Simulation summary

Formula  Case  Functional  Remark  top of the ALD temperature window over a 50 to 400 °C sweep [°C]
thermal ALD of Ru on Ru(0001) from Ru(cod)(CO)3, then N2O  doses: 10 Pa for 2 s then 100 Pa for 10 s, with 5 s purges, cod: 1,5-cyclooctadiene  a mean-field microkinetic model on r2SCAN+rVV10//rev-vdW-DF2 (worse than guessing on published processes)  this model missed its lab check; the model has no sink for the precursor's carbon, so any that stays limits growth; no sign that the precursor is stable  400
plasma-free ALD of Rh on Rh(111) with (C5H4Et)Rh(CO)2 pulsed first, O2 second and NH3 third  doses: 10 Pa for 2 s then 100 Pa for 10 s then 100 Pa for 10 s, with 5 s purges  a mean-field microkinetic model on optB88-vdW//rev-vdW-DF2 (worse than guessing on published processes)  this model missed its lab check; the model has no sink for the precursor's carbon, so any that stays limits growth; no sign that the precursor is stable; the window has gaps; near this end, growth that counts as self-limited may still rise with the dose  400